DFT results

[PBEsol on HSE06 geometries] MgO (Fm-3m), Nb on Mg's site, charge +1, spin 1, about D4h symmetry, nucleus: Nb with 6 O at 2.11 to 2.18 Å, part of the defect and with the most spin: local spin population from Voronoi analysis = 1.421 electrons
[r2SCAN on HSE06 geometries] hexagonal lanthanum sesquioxide (P-3m1, trigonal), germanium replacing lanthanum next to yttrium replacing lanthanum, charge 0, spin 1/2, about Cs symmetry, nucleus: La with 7 O at 2.38 to 2.72 Å, 3.91 Å from the atom with the most spin, mean of 2 alike (remark: this charge is never the stable one): local spin population from Voronoi analysis = 0.005 electrons
[r2SCAN on HSE06 geometries] monoclinic HfO2 (P21/c), Mg on Hf's site next to W on Hf's site, charge -2, spin 1, about C1 symmetry, nucleus: Hf with 7 O at 2.04 to 2.24 Å, 3.42 Å from the atom with the most spin: local spin population from Voronoi analysis = 0.004 electrons
[PBEsol on HSE06 geometries] wurtzite aluminium nitride (P6_3mc, hexagonal), lithium replacing aluminum next to scandium replacing aluminum, charge -1, spin 1/2, about Cs symmetry, nucleus: Sc with 5 N at 2.03 to 2.78 Å, part of the defect, 2.05 Å from the atom with the most spin: local spin population from Voronoi analysis = 0.004 electrons
[DFT-HSE06] hafnium zirconate (HfZrO4) (Pc, monoclinic), gallium replacing hafnium next to tungsten replacing hafnium, polar orthorhombic phase, Hf and Zr in alternate (001) planes, charge -2, spin 3/2, about C1 symmetry, nucleus: W with 6 O at 2.05 to 2.20 Å, part of the defect and with the most spin: local spin population from Voronoi analysis = 2.211 electrons, s-projected spin magnetization within the atom's PAW sphere = 0.121 electrons, p-projected spin magnetization within the atom's PAW sphere = 0.006 electrons, d-projected spin magnetization within the atom's PAW sphere = 2.041 electrons, f component of the site's PAW-sphere spin magnetisation = 0.002 electrons
[DFT-HSE06] rutile tin(IV) oxide (P4_2/mnm, tetragonal), yttrium replacing tin, charge 0, spin 1/2, about Cs symmetry, nucleus: Sn with 6 O at 2.06 to 2.08 Å, 3.63 Å from the atom with the most spin: local spin population from Voronoi analysis = 0.000 electrons
[PBEsol on HSE06 geometries] cubic gallium monoarsenide, gold replacing gallium, charge 0, spin 1, about C3v symmetry, nucleus: As with 3 Ga at 2.43 to 2.46 Å and 1 Au at 2.53 Å, 2.53 Å from the atom with the most spin, mean of 3 alike (remark: the ground state is unsure; sensitive to the k-mesh): local spin population from Voronoi analysis = 0.195 electrons
[DFT-HSE06] rutile TiO2 (P42/mnm), Rh on Ti's site, charge +2, spin 3/2, about C2 symmetry, nucleus: Ti with 6 O at 1.80 to 2.19 Å, 3.07 Å from the atom with the most spin, mean of 2 alike (remark: the ground state is unsure): local spin population from Voronoi analysis = -0.007 electrons, s-projected spin magnetization within the atom's PAW sphere = 0.001 electrons, p-projected spin magnetization within the atom's PAW sphere = 0.003 electrons, d-projected spin magnetization within the atom's PAW sphere = -0.011 electrons